DFT results

Within PBEsol ΔSCF on r²SCAN+rVV10 geometries, an F atom (bonded to W; one of 4 alike) of intact adsorbed WF6 on bare amorphous Al2O3 (coverage 0.90 per nm²) (remark: its lab check passed, but had no case like this; one small patch, and a learned potential made the glass; partly dissociated, with a bond stretched by over 18%; at best metastable, as a reacted form is lower; less sure, as electrons probably drifted into a level that the hole pulls down) is found to have a F 1s core ionization energy (relative to the vacuum level of the surface with no adsorbate, calibrated using one experimental peak) of 691.64 eV.

An F atom (in F5W; bonded to W; one of 5 alike) of reacted WF6 (split into F5W (on N) and F (on Si)) on non-crystalline Si$_{3}$N$_{4}$ with 4.3 F and 4.3 NH terminations per nm² (adsorbed at a surface density of 0.86 × 10¹⁴ per cm²) was studied in PBEsol ΔSCF on r²SCAN+rVV10 geometries (remark: its lab check passed, but had no case like this; one small patch, and a learned potential made the glass; the surface is metastable, as it has a lower form; other products may be lower; less sure, as electrons probably drifted into a level that the hole pulls down), where its F 1s core ionization energy (relative to the vacuum level of the surface with no adsorbate, calibrated using one experimental peak) equals 690.68 eV.

An F atom (bonded to 2 Ga of the surface; one of 3 alike) of reacted NF3 (split into NO (with O from the slab, with no bond to the surface) and 3 × F (on Ga)) on bare (010) β-Ga$_{2}$O$_{3}$ (adsorbed at a surface density of 0.73 × 10¹⁴ per cm²) was studied in r²SCAN ΔSCF on r²SCAN+rVV10 geometries (remark: its lab check passed, but had no case like this; the surface is metastable, as it has a lower form; other products may be lower), where its F 1s core ionization energy (relative to the vacuum level of the surface with no adsorbate, calibrated using one experimental peak) equals 691.18 eV.

Within PBEsol ΔSCF on HSE06 geometries, an added F atom (bonded to 1 Al at 1.81 Å and 1 Ga at 1.91 Å with an angle of 120°; 0.9 Å into the amorphous Al2O3 from the interface) at an O vacancy with added F (charge +1; 0.9 Å into the amorphous Al2O3 from the interface) in a stack of a-Al$_{2}$O$_{3}$/a-InGaZnO$_{4}$ stack (remark: atoms' shifts narrowly missed their lab check; one small model of the interface; includes a wider rearrangement of the stack; atoms move off their sites) is found to have a core-level F 1s binding energy (on a scale that puts the mean O 1s line of the amorphous Al2O3 at 531 eV, calibrated to one measured line of each element) of 686.40 eV.

An F atom (bonded to 2 W of the surface; one of 3 alike) of the adsorbed product of the step WF4* → WF3* + F* (earlier: WF6 dissociates at its bond to F, then the fragment gives F to the face) on pristine W(110) (adsorbed at a surface density of 0.88 × 10¹⁴ per cm²) was studied in r²SCAN ΔSCF on r²SCAN+rVV10 geometries (remark: its lab check passed, but had no case like this; the product may have lower forms), where its E$_{B}$(F 1s) (E$_{F}$ = 0, calibrated to one experimental line) equals 684.42 eV.

Within PBEsol ΔSCF on r²SCAN+rVV10 geometries, an F atom (bonded to C; one of 7 alike) of intact adsorbed octafluorocyclobutane on pristine (001) facet of C54-type TiSi$_{2}$ (adsorbed at a surface density of 0.64 × 10¹⁴ per cm²) (remark: its lab check passed, but had no case like this; the thin slab distorts; the surface is metastable, as it has a lower form; at best metastable, as a reacted form is lower; a charge-transfer final state, so the main line may lie higher) is found to have an E$_{B}$(F 1s) (E$_{F}$ = 0, calibrated to one experimental line) of 688.70 eV.

Within HSE06 ΔSCF on r²SCAN+rVV10 geometries, a surface F atom (bonded to 2 Hf, and to Hf of the adsorbate; 2.0 Å below the adsorbate-free surface's top heavy atom) beside intact adsorbed Hf(NMe2)4 on a-HfO$_{2}$ (6.7 F/nm²) (adsorbed at a surface density of 0.84 × 10¹⁴ per cm²) (remark: its lab check passed, but had no case like this; one small patch, and a learned potential made the glass; the surface is metastable, as it has a lower form) is found to have a F 1s core ionization energy (relative to the vacuum level of the surface with no adsorbate, calibrated using one experimental peak) of 691.17 eV.

An F atom (in F6W; bonded to W, and to 2 Zn of the surface) of reacted WF6 (split into F5W (on O and Zn) and F (on Zn)) on fluorinated wurtzite ZnO(10$\bar{1}$0) with 11.9 F per nm² (adsorbed at a surface density of 0.75 × 10¹⁴ per cm²) was studied in PBEsol ΔSCF on r²SCAN+rVV10 geometries (remark: its lab check passed, but had no case like this; the surface is metastable, as it has a lower form; other products may be lower), where its F 1s core ionization energy (relative to the vacuum level of the surface with no adsorbate, calibrated using one experimental peak) equals 691.86 eV.